Compound	Case	Functional	Remark	Vacuum level at the polarization's positive face minus that at its negative face [eV]
free-standing (011) slab of polar orthorhombic (Pca21) ZrO₂ with 5 cation layers	bare slab, polar direction along c	r²SCAN+rVV10	not checked against measurements; it may have no barrier to the lower form; only metastable	-1.31
free-standing (101) slab of polar orthorhombic (Pca21) Hf₀.₅Zr₀.₅O₂ with 8 cation layers	polar along c, Hf and Zr ordered in alternate layers, positive face with 4 adsorbed H₂O minus 1 H⁺, negative face with 4 adsorbed H₂O plus 1 H⁺, all per 37 Å²	LDA on r²SCAN+rVV10 geometries	not checked against measurements; some molecules are loosely bound and turn easily; sensitive to the arrangement of H	1.24
6-cation-layer unsupported (101) slab of polar Pmn2_1 HfO₂	indexed on a 3.4 × 5.1 × 3.8 Å cell, with 1 × (OH⁻ added on the positive face and H⁺ added on the negative face) per 26 Å² cell, faces named by its polarization as cut	r²SCAN+rVV10	not checked against measurements; the film left that phase as it relaxed, and what it became depends on the search; sensitive to the arrangement of H	0.41